Calculated properties

bare Ta(110) surface, surface Ta atom (bonded to H and 10 Ta, and to Si of the adsorbate; 0.1 Å above the adsorbate-free surface's top heavy atom; one of 2 alike) beside the adsorbed product of the step SiH2Cl2 → SiH2Cl* + Cl*, coverage 0.81 per nm² by r²SCAN+rVV10 (remark: the product may have lower forms) => bond distance R(Ta–H) 1.92 Å, shortest Ta–Ta bond 2.78 Å, largest bonded Ta–Ta distance 3.37 Å, d(Ta–Si_ads) 2.57 Å